Simulation summary

We ran a mean-field microkinetic model on optB88-vdW//rev-vdW-DF2 (worse than guessing on published processes) on thermal ALD of Al3Sc on Al/Sc-terminated Al3Sc(111) using ScCl3 and then Al(C2H5)3 (doses: 10 Pa for 2 s then 100 Pa for 10 s, with 5 s purges) (remark: this model missed its lab check; the cycles deposit an excess of the co-reactant's metal, with solid C favoured; the co-reactant alone keeps depositing its own metal) and found that its net Al loading per cycle at T = 400 °C is 7.6 atoms/nm² and its net Sc loading per cycle at T = 400 °C is 0.00 atoms/nm².
We ran a mean-field microkinetic model on optB88-vdW//rev-vdW-DF2 (worse than guessing on published processes) on thermal ALD of RhAl on Al/Rh-terminated RhAl(110) using RhF6 and then Al(CH3)3 (doses: 10 Pa for 2 s then 100 Pa for 10 s, with 5 s purges) (remark: this model missed its lab check; saturation is unsure, as dense layers rebuild the surface; no growth of RhAl, with solid C favoured; that may be false, as this functional puts deposition too far uphill; not yet steady; a gap in growth may be false, as a full layer can jam in the model) and found that its net Al loading per cycle at T = 200 °C is -0.0059 atoms/nm² and its net Rh loading per cycle at T = 200 °C is 0.015 atoms/nm².